Ge_Si–Li_i in quartz (silica) (P3221) (charge 0, spin 1/2, about C1 symmetry, nucleus: Li with 4 O at 1.83 to 2.00 Å and 1 Si at 2.58 Å, part of the defect, 2.75 Å from the atom with the most spin) was studied in HSE (remark: this charge is never the stable one), where its isotropic ⁷Li hyperfine coupling a equals 0.35 MHz, its axial ⁷Li hyperfine coupling b (A∥ = a + 2b) equals 1.07 MHz, its quadrupole coupling eQVzz/h of ⁷Li equals -0.15 MHz and its net spin on the atom (in its Voronoi cell) equals 0.002 electrons. Within r2SCAN on r2SCAN+rVV10 geometries, a surface O atom (bonded to Hf, and to Ge of the adsorbate; 0.6 Å above the adsorbate-free surface's top heavy atom) beside reacted GeH4 (split into GeH3 (on O) and H (on Hf)) on pristine monoclinic HfO2(001) (areal coverage of 0.95 per square nanometer) (remark: the surface is metastable, as it has a lower form; other products may be lower) is found to have a Bader charge of O (ground state) of -1.28 e and a Bader charge of O (with the core hole, counting its charge) of -0.75 e.